We ran r²SCAN-D4/SMD//B3LYP-D4 on the aqueous cleavage of the Si-O bond of Si(OH)2-O in the ring Si(OH)2O(SiH2O) (a cluster model of strained SiO2) by acid hydrolysis with H3O⁺ (1 M etchant, 3 more waters treated explicitly, associative channel, distinct from the lowest-lying path found) (remark: this method missed its lab check; probably too high, as the hydronium must stay beside the bond) and found that its activation free energy at 25 °C (largest rise from the reactants or any earlier minimum) is 45.9 kJ mol⁻¹.
When the Si-Ge bond-breaking step in wet etching of SiGe (modeled by the SiH(OH)<sub>2</sub>-GeH<sub>3</sub> cluster) by liquid water (3 further explicit waters, in pure water, a second alternative to the lowest path found, associative path) is calculated with LC-ωPBE-D3(BJ)/SMD//B3LYP-D4 (remark: this method missed its lab check; ωB97M-V's barriers for Ge and SiGe are far above those from measured etch rates), the activation free energy at 25 °C (largest rise from the reactants or any earlier minimum) is 101.0 kJ mol⁻¹.